First-principles data

formula & system & theory & remark & intensity-weighted band centre (harmonic) [1/cm] \\
\hline
α-cristobalite SiO2(101) with 4.9 single silanols per nm² & band of the symmetric C-H stretch of CH3 bonded to N (6 modes per cell) at the reacting site after the step O-H* + HfCp(NMe2)3 → O-Hf(NMe2)3* + CpH, 1.6 nm² cell & PBEsol & such values missed their lab check in r2SCAN+rVV10; the product may have lower forms & 2874 \\